| compound | functional | remark | thermochemical threshold energy at 0 K [eV] |
|---|---|---|---|
| gas-phase dissociative ionization e⁻ + Zr(NHtBu)(OMe)3 → Zr(NHtBu)(OMe)2 + OCH3⁺ (rearranged) + 2 e⁻ | r²SCAN-D4//ωB97X-D3(BJ) | not checked against measurements | 12.04 |